First-principles data

compound  symmetry  theory  long-wavelength birefringence in the independent-particle approximation with HSE06 bands  HSE06 independent-particle refractive index in the long-wavelength limit
Ag2InGaS4  I-4  HSE06 with independent particles, at long wavelengths  0.029  2.35
CsLa2CuSe4  Cmcm, orthorhombic  HSE06 with independent particles, at long wavelengths  0.091  2.39
AgZn2InTe4  I-42m, tetragonal  HSE06 with independent particles, at long wavelengths  0.006  2.75
double perovskite Cs2NaMoCl6  Fm-3m  HSE06 with independent particles, at long wavelengths  0.001  1.73
Ba2AmHfO6  P4/mmm, tetragonal  HSE06 with independent particles, at long wavelengths  0.053  2.03
MgCoF6  R-3  HSE06 with independent particles, at long wavelengths  0.004  1.65
Cs2VF5  P4/mmm, tetragonal  HSE06 with independent particles, at long wavelengths  0.021  1.46
PbTi2O6  P-31m  HSE06 with independent particles, at long wavelengths  0.090  2.31
RbSm2CuSe4  Cmcm, orthorhombic  HSE06 with independent particles, at long wavelengths  0.096  2.45
Sr2VO4  Fd-3m, cubic  HSE06 with independent particles, at long wavelengths  0.001  1.88
Cs2TlMoF6  Fm-3m, cubic  HSE06 with independent particles, at long wavelengths  0.000  1.62
Na2MnO3  C2/m  HSE06 with independent particles, at long wavelengths  0.173  2.06
Gd2H4S  R-3m  HSE06 with independent particles, at long wavelengths  0.153  2.54
KMnF4  P4/mmm  HSE06 with independent particles, at long wavelengths  0.069  1.47
hexagonal K2MnF6  -  HSE06 with independent particles, at long wavelengths  0.002  1.50
TlPdF6  P-1  HSE06 with independent particles, at long wavelengths  0.088  1.75